Computed values

[r2SCAN ΔSCF on r2SCAN+rVV10 geometries] bare, unpassivated (101) surface of the anatase polymorph of TiO2, surface Ti atom (bonded to 5 O, and to Cl of the adsorbate; 0.6 Å below the adsorbate-free surface's top heavy atom) beside reacted SiCl4 (split into Cl3Si (on O and Ti) and Cl (on Ti)), 0.86 nm⁻² coverage (remark: its lab check passed, but had no case like this; other products may be lower; less sure for a transition metal in a compound): core-level Ti 2p3/2 binding-energy shift (relative to the substrate's own line) = 0.17 eV, initial-state part of the Ti 2p3/2 shift (relative to the substrate's own line) = 0.16 eV, final-state (screening) part of the Ti 2p3/2 shift (relative to the substrate's own line) = 0.01 eV
[PBEsol ΔSCF on r2SCAN+rVV10 geometries] bare, unpassivated (001) surface of the C54 polymorph of TiSi2, surface Ti atom (bonded to 8 Si, and to F of the adsorbate; level with the adsorbate-free surface's top heavy atom) beside intact adsorbed SiF2, 0.64 nm⁻² coverage (remark: its lab check passed, but had no case like this; the thin slab distorts; the surface is metastable, as it has a lower form; a bond of the surface opens): core-level Ti 2p3/2 binding-energy shift (relative to the substrate's own line) = 0.63 eV
[PBEsol ΔSCF on r2SCAN+rVV10 geometries] pristine TiN (100) facet, surface Ti atom (bonded to 5 N, and to Cl of the adsorbate; 0.1 Å below the adsorbate-free surface's top heavy atom; one of 2 alike) beside intact adsorbed SiMe2Cl2, 0.86 nm⁻² coverage (remark: its lab check passed, but had no case like this; partly dissociated, with a bond stretched by over 18%; at best metastable, as a reacted form is lower): core-level Ti 2p3/2 binding-energy shift (relative to the substrate's own line) = 0.05 eV